## cubic In₂O₃, Fe_In, net charge +2, electron spin 3/2, host In site with 6 bonds to O averaging 2.18 Å, symmetry close to S₆
DD-PBE0 on HSE06 geometries results
spin population summed over all Fe atoms: 3.19 electrons
spin population summed over all In atoms: 0.05 electrons
spin population summed over all O atoms: -0.24 electrons